DFT (r2SCAN) predicts that orthorhombic Hf3Rh6Zn2Ga (space group Immm, no. 71) (at 10 GPa) (remark: without LO-TO splitting) has a maximum zone-center phonon frequency (no LO-TO splitting) of 227 cm-1.

DFT-PBEsol gives orthorhombic SrGaSi (space group Pmmm, no. 47) a density of electronic states g(E) within roughly 0.2 eV on either side of the Fermi level of 0.387 states/eV per atom, a G_VRH of 44.31 GPa, a VRH-averaged elastic modulus E of 105.9 GPa, a Drude plasma energy ħω_p averaged over directions of 3.936 eV, an orientation-averaged ρλ product of 19.87 10⁻¹⁶ Ω m² and a Poisson's ratio (Hill) of 0.195.

DFT-PBEsol gives wurtzite AlP (space group P6_3mc, no. 186) a bulk elastic modulus of 87 GPa. Experiment gives AlP (F-43m) a bulk modulus of 95 GPa.

SevenNet-l3i5 (machine-learned potential) gives monoclinic Y2O2S (space group C2/c, no. 15) an atomic volume of 17.3 Å³/atom.

PBEsol+DMFT gives tetragonal YV2Ge2 (space group I4/mmm, no. 139) a highest long-lived on-site d-electron moment in the paramagnetic (PM) phase of 0.209 μB, a max. d-shell μ_inst of 1.889 μB and a mass enhancement factor of 1.266.

DFT (r2SCAN) predicts that rhombohedral ScGaN2 (space group R-3m, no. 166) (+0.8% uniaxial strain along [11-20]) has an atomic volume of 10.5 Å³/atom.

DFT (r2SCAN) predicts that K2Na3H5 (space group C2/m) has a formation energy per atom of -0.27 eV atom⁻¹.

DFT (r2SCAN) gives orthorhombic BaSrO4 (space group Cmmm, no. 65) a formation energy per atom of -2.06 eV atom⁻¹.